DFT results

Compound  Case  Functional  Remark  Energy with respect to the initial configuration at s = 2.5 Å [meV per 5-atom cell]  Energy with respect to the initial configuration at s = 2.87 Å [meV per 5-atom cell]  Energy with respect to the initial configuration at s = 3.24 Å [meV per 5-atom cell]  Energy with respect to the initial configuration at s = 3.58 Å [meV per 5-atom cell]  Energy with respect to the initial configuration at s = 3.97 Å [meV per 5-atom cell]  Energy with respect to the initial configuration at s = 4.33 Å [meV per 5-atom cell]
one-layer AlInS2Se sheet isostructural with α-In2Se3, atomic layers S-Al-Se-In-S counted from the bottom  polar structure (tetrahedral metal below), homogeneous reversal with the lattice fixed, starting from tetrahedral metal below and octahedral above, s is the all-atom path length  r²SCAN+rVV10  not checked against measurements  114.6  157.5  182.7  186.8  174.0  157.0